First-principles data

Calculations on BeNa₂F₄ in P2₁/c with r2SCAN yield an Eg (r2SCAN, no SOC) of 7.80 eV.

Calculations on C10H16O4S2 in P-1 with r2SCAN yield an Eg (r2SCAN, no SOC) of 3.73 eV.

With r2SCAN, we obtain for Tc₂OsO₈ in P3̄m1 an Eg (r2SCAN, no SOC) of 0.32 eV.

With r2SCAN, we obtain for SrZrN2 in I41/amd an Eg (r2SCAN, no SOC) of 0.20 eV.

With r2SCAN, we obtain for ZrSr₂BaO₅ in Immm an Eg (r2SCAN, no SOC) of 3.54 eV.

Calculations on Sr₂Ge₃O₈ in P2₁/c with r2SCAN yield an Eg (r2SCAN, no SOC) of 3.73 eV.

Calculations on HfKCsO₃ in Cmcm with r2SCAN yield an Eg (r2SCAN, no SOC) of 4.29 eV.

With r2SCAN, we obtain for HgPb₂SrF₈ in Pmmm an Eg (r2SCAN, no SOC) of 2.96 eV.

With r2SCAN, we obtain for CuC₃NH₄I in P1̄ an Eg (r2SCAN, no SOC) of 1.12 eV.

Calculations on CuC₃N₃H₄Br in P1̄ with r2SCAN yield an Eg (r2SCAN, no SOC) of 2.50 eV.

Calculations on NaCs₂AsO₄ in P2₁/m with r2SCAN yield an Eg (r2SCAN, no SOC) of 4.61 eV.

Calculations on Cs3Y2ScSe6 in C2/m with r2SCAN yield an Eg (r2SCAN, no SOC) of 1.99 eV.